Computed values

elementary step *Al(CH3)3Cl + *WCl4 → *Al(CH3)2Cl + *W(CH3)Cl4 on the W(110) surface by RPBE//rev-vdW-DF2 (remark: a bond is so stretched that an adsorbate may be little more than its pieces; the barrier may be far too high, as the path may not begin at the reactant's lowest pose; the path may not begin at the reactant's pose; only an estimate, as no saddle converged) => ΔE‡ from the separately adsorbed reactants 1.60 eV
the aqueous cleavage of the Si-H bond of SiH-H on an edge of a ten-atom cage cut from silicon and capped with H, as on a (100) face (a cluster model of silicon) by OH⁻, 3 further explicit waters, etchant at 1 mol/L, associative path by r²SCAN-D4/SMD//B3LYP-D4 (remark: this method missed its lab check) => free energy of activation ΔG_act (25 °C, max. rise from reactants or any prior minimum) 63.5 kJ/mol, log10(k_Eyring/s⁻¹) per bond at 25 °C with 1 mol/L etchant 1.7
single Bi atom on Se-deficient freestanding monolayer 1H-MoSe2, one Se atom removed from the top surface by RPBE on r²SCAN+rVV10 geometries (remark: not checked against measurements; the saddle is unconfirmed) => activation energy for passing through the sheet from above, starting from the landing site 6.67 eV, penetration barrier from below, relative to the landing site 4.40 eV
clean Si(100)-p(2×2) surface with asymmetric dimers, N atom (in C4H13N2Si; bonded to 2 C and Si) of reacted SiH(NMe2)3 (split into C4H13N2Si (on Si) and C2H6N (on Si)), coverage 0.85 × 10¹⁴ cm⁻² by r²SCAN+rVV10 (remark: other products may be lower) => bonded N–C distance 1.45 Å, bonded N–Si distance 1.70 Å, height h above the top non-H atom of the adsorbate-free slab 2.8 Å